r²SCAN run on orthorhombic SrRhCu (space group Imma, #74) finished: 44 component of the elastic stiffness tensor in Voigt notation = 37.3 GPa, 55 component of the elastic stiffness tensor in Voigt notation = 46.2 GPa, 66 component of the elastic stiffness tensor in Voigt notation = 27.7 GPa
r²SCAN run on monoclinic CdGaSbO5 (space group C2/c, #15) finished: 5s orbital population per Sb atom (occupied states) = 0.7, barycentre of the filled part of the Sb 5s band referenced to the valence band edge E_v = -7.88 eV, 5p orbital population per Sb atom (occupied states) = 1.1, barycentre of the filled part of the Sb 5p band referenced to the valence band edge E_v = -4.41 eV, 2p orbital population per O atom (occupied states) = 5.1, barycentre of the filled part of the O 2p band referenced to the valence band edge E_v = -2.16 eV